| crystal | space group | theory | remark | elastic Debye temperature θD [K] |
|---|---|---|---|---|
| sodium lithium chloride NaLi3Cl4 | Pm-3m, cubic | DFT-LDA | - | 432.2 |
| NaLiB2O4 | Pc, monoclinic | SevenNet-l3i5 (machine-learned potential) | - | 484.2 |
| Na4BrCl3 | Pm-3m, cubic | DFT (PBEsol) | - | 279.8 |
| BaSrTiSnO6 | Pmmm, orthorhombic | rigid-ion Morse (force field) | - | 538.2 |
| intermetallic RuRh | P4/mmm, tetragonal | PBEsol+D3(BJ)-ATM | - | 567.2 |
| InAl3Sb4 | Pmm2 | MACE-MPA-0 (machine-learned potential) | - | 235.1 |
| Si3Ge5 | P-43m | DFT (PBEsol) | - | 420.6 |
| AlGaSb2 | P-4m2 | PET-OMat-S (machine-learned potential) | - | 266.8 |
| Pd2Se2TeS | P21, monoclinic | PET-OMAD-S (machine-learned potential) | - | 213.8 |
| In4SbAsP2 | P-42m, tetragonal | PBE+D3(BJ) | doubtful | 218.0 |
| Hf4CN3 | Pm-3m, cubic | PET-MAD-S 1.6 (machine-learned potential) | - | 490.8 |
| barium magnesium lead antimonide Ba2Mg4Pb3Sb | P-4m2, tetragonal | PET-OMat-S (machine-learned potential) | - | 181.1 |
| Na4MgTe2Cl2 | I4/mmm, tetragonal | DFT (PBE) | - | 229.1 |
| Sc3In3AlGaN8 | Cm, monoclinic | PET-OMAD-S (machine-learned potential) | - | 612.0 |
| intermetallic Fe2PtNi9 | Cmmm, orthorhombic | SevenNet-0 (machine-learned potential) | - | 358.0 |
| indium aluminum phosphide InAlP2 | Cm, monoclinic | GFN1-xTB (tight binding) | - | 338.4 |
| sodium tantalum niobium oxide Na4Ta3NbO12 | Im-3m, cubic | SevenNet-0 (machine-learned potential) | - | 578.7 |
| indium gallium aluminum arsenide InGaAlAs3 | Imm2, orthorhombic | PET-OMAD-S+D3(BJ) (machine-learned potential) | - | 282.8 |
| Hf2Ti2VN5 | Imm2 | SevenNet-l3i5 (machine-learned potential) | - | 528.4 |
| intermetallic CuSn4 | Ccce, orthorhombic | WC | - | 184.0 |
| beryllium zinc selenide BeZn4Se5 | I-4m2, tetragonal | DFT (PBE) | - | 292.3 |
| TiSiN2O | Cm, monoclinic | SevenNet-0 (machine-learned potential) | - | 619.6 |
| cadmium mercury zinc telluride CdHgZnTe3 | Imm2, orthorhombic | DFT (PBEsol) | - | 166.4 |
| Li2Sb2Se3S | P1, triclinic | PET-OMat-S (machine-learned potential) | - | 198.3 |